Calculated properties

1. CaGa$_{4}$Ti$_{2}$ (1 0 0) surface [I4/mmm, No. 139], d$_{slab}$ = 3.4 Å: LDA (remark: doubtful: it includes the strain energy of another functional's geometry) surface energy σ 1.69 J/m²
2. Fe7Co [I4/mmm], (100) surface, 7.9 Å film: MEAM (force field) surface energy σ 2.34 J/m²
3. Co$_{3}$Mo (1 0 0) surface [Pmmn, No. 59], d$_{slab}$ = 4.0 Å: PBEsol surface energy σ 2.86 J/m²
4. CoFePt$_{2}$ (1 0 0) surface [I4/mmm, No. 139], d$_{slab}$ = 7.5 Å: HSE06 (remark: doubtful: it includes the strain energy of another functional's geometry) surface energy σ 2.31 J/m²
5. La$_{3}$Zn$_{2}$ (1 1 0) surface [I4/mmm, No. 139], d$_{slab}$ = 7.9 Å: vdW-DF3-opt2 surface energy σ 0.91 J/m²
6. MnPd$_{4}$Ti$_{3}$ (1 1 0) surface [P4/mmm, No. 123], d$_{slab}$ = 10.9 Å: PBEsol surface energy σ 1.98 J/m²
7. Ag$_{2}$AuPt (11$\bar{2}$0) surface [P$\bar{6}$m2, No. 187], d$_{slab}$ = 5.6 Å: LDA (remark: doubtful: it includes the strain energy of another functional's geometry) surface energy σ 1.91 J/m²
8. BaBi$_{3}$Ti (10$\bar{1}$0) surface [P6$_{3}$/mmc, No. 194], d$_{slab}$ = 6.5 Å: PET-OMAD-S (machine-learned potential) surface energy σ 0.23 J/m²